Simulation summary

crystal  system  method  remark  shortest Se-Cu distance from the solute [Å]  shortest Se-Ta distance from the solute [Å]  Bader charge of the Se solute [e]  Voronoi volume of the Se solute [Å³]
Se at the coincidence interface of Cu(111) with bcc Ta(110)  most stable site, one solute atom per 0.78 nm², matched at 14:10 surface cells, rotated by 10.2°, Ta strained by 3.1% and -2.7%  r2SCAN  an idealized interface, with no sites tried inside the Ta  2.40  2.52  -0.83  14.4